DFT results

Y on Si's site in 4H-SiC (space group P63mc) (on the 2a site with 4 C neighbours at a mean 1.88 Å) was studied in DFT-r2SCAN, where its Bader charge of the Y atom (defect charge +1) equals 1.86 e, its Bader charge of the Y atom (defect charge 0) equals 1.83 e and its Bader charge of the Y atom (defect charge -1) equals 1.82 e.

Within ωB97M-V//ωB97X-D3(BJ), the gas-phase reaction HfCl4 + Si(OOH)(OSiH3)3 → Hf(OOSi(OSiH3)3)Cl3 + HCl (second reactant: a molecular model of a hydroperoxide; surface modeled: silica) (remark: another of the model's groups binds in the highest saddle, which may lie too low) is found to have a Eckart tunneling factor at the highest transition state (100 °C) of 1, a Eckart tunneling factor at the highest transition state (200 °C) of 1, a Eckart tunneling factor at the highest transition state (300 °C) of 1 and a Eckart tunneling factor at the highest transition state (400 °C) of 1.

Within transition-state theory on r2SCAN+rVV10, the reaction [C4H9S]* + MoCl5 → Cl* + [C4H9S]MoCl4* at a full inhibitor layer of butanethiol (bound by BuSH → C4H9S* + ½ H2; 5.9 per nm²) on bare molybdenum(110) (cell footprint 1.54 nm², gas pressure set to 10 Pa) (remark: not checked against measurements; each molecule is taken to wait as the bound ion; from a constrained structure, not a true saddle; the adsorbed precursor is ionized, so this holds only at about one per cell; the product can fall back, so it assumes a further step that takes 1 s; the rate leaves out the wait in a deeper state, so may be far too fast; the top may be a constrained point on the way into the layer; with estimated vibrations) is found to have a log10 of the net rate per site in s⁻¹, ignoring competing reactions (250 °C) of -13.3, a log10 of the net rate per site in s⁻¹, ignoring competing reactions (400 °C) of -8.5 and a log10 of the net rate per site in s⁻¹, ignoring competing reactions (550 °C) of -8.9.

the step RuHCl(CO)3* + H* → RuCl(CO)3* + H2* on RuAl(100) with Al termination was studied in RPBE//rev-vdW-DF2, where its activation barrier from the separately adsorbed reactants equals 1.41 eV.

atomic Cu adsorbed on Al-terminated θ-CuAl2(001) precovered with 10.9 Al per nm² (1.46 nm² surface supercell) was studied in rev-vdW-DF2 (remark: this method missed its lab check on clean surfaces; the surface itself rearranges), where its change in adsorption energy from the clean surface (positive if weaker) equals -0.81 eV.

Within DFT-r2SCAN, cleavage on the (110) plane of TaC (space group Fm-3m) (cut between atomic planes 1.58 Å apart, with Ta and C outermost on both sides) (remark: r2SCAN probably overstates the clean faces' magnetism) is found to have a rigid separation energy (at a rigid opening of 1.05 Å) of 4.468 J/m², a rigid separation energy (at a rigid opening of 1.4 Å) of 5.636 J/m², a rigid separation energy (at a rigid opening of 1.9 Å) of 6.654 J/m², a rigid separation energy (at a rigid opening of 2.6 Å) of 7.346 J/m², a rigid separation energy (at a rigid opening of 3.6 Å) of 7.711 J/m² and a rigid separation energy (rigidly separated, far apart) of 7.848 J/m².

Within DFT-r2SCAN, interstitial Zn in rutile MgF2 (space group P42/mnm) is found to have a Bader charge of the Zn atom (defect charge 0) of 0.15 e.

Within TASK, ε-NiIn (remark: not checked against measurements) is found to have a product ρλ of resistivity and mean free path (constant mean free path, along a) of 31.4 ×10⁻¹⁶ Ω m², a product ρλ of resistivity and mean free path (constant mean free path, along c) of 6.09 ×10⁻¹⁶ Ω m² and a product ρλ of resistivity and mean free path (constant mean free path, averaged over directions) of 13.2 ×10⁻¹⁶ Ω m².

the reaction Ir(Me-amd)* + H* → Ir* + HMe-amd* on Si-terminated IrSi(011) (axes b < a < c) (HMe-amd: N,N'-dimethylacetamidine, Me-amd: N,N'-dimethylacetamidinate) was studied in r2SCAN+rVV10//rev-vdW-DF2 (remark: the same calculation in rev-vdW-DF2 missed its lab check; the saddle is only one stage's, and another may be higher; a lower minimum lies just before the saddle; DFT didn't follow the whole path), where its activation barrier from the separately adsorbed reactants equals 1.28 eV.

Within ωB97M-V//ωB97X-D3(BJ), gaseous Co(tBu-dad) (name: (1,4-di-tert-butyl-1,4-diazabutadiene)cobalt) (remark: not checked against measurements; a ground state's spin is unsure; spin-contaminated) is found to have a vertical ionization energy of 5.53 eV.

Within transition-state theory on r2SCAN+rVV10, the reaction Si-N + CH3OH → Si-OCH3 + H-N of one molecule with one Si-N bond in amorphous hydrogenated silicon carbonitride (a-SiCN:H) containing 39 at.% hydrogen (Si36N22C28H54 model) (one site selected for a low-lying product, d(Si–N) = 1.79 Å, ∠Si–N–Si = 112° and 127° involving this bond, attacked Si with 4 N neighbors, leaving N with 3 Si) (remark: not checked against measurements; the glass is a bond-switching model; may be several orders of magnitude too high; no tunnelling or back reaction) is found to have a log10 of the rate constant in s⁻¹ (once the molecule is beside the bond, 25 °C) of -52.2 and a log10 of the rate per bond in s⁻¹ (in equilibrium with the gas at 1 bar, 25 °C) of -52.3.

the appearance of H⁺ from gaseous RhHCl2 under electron impact (co-products: RhCl2 + 2 e⁻) was studied in CCSD(T)//ωB97X-D3(BJ) (remark: not checked against measurements; a ground state's spin is unsure), where its thermochemical threshold energy at 0 K equals 15.98 eV.